Crystal, Space group, System, Method, Remark, Result
diamond cubic Si, Fd-3m, "Bi on Si's site next to Te on Si's site, charge +1", r²SCAN, such values missed their lab check; one k-point can split like atoms by about 0.3 eV; the frozen core may make Si's shifts 10 to 20% too large, "mean initial-state Si 2p binding energy shift of 3 atoms at 4.8 Å from the defect centre, relative to the pristine crystal 0.31 eV"
P42/nmc-phase HfO2 whose cation sites are 3.12% Al and whose anion sites are 1.56% H, -, "stress-free, one quasi-random Hf31AlO63H cell", LDA, "the same calculation in r2SCAN+rVV10 missed its lab check; the tetragonal cell is distorted, and is tetragonal only on average", E − E_Pca2_1 53.2 meV per formula unit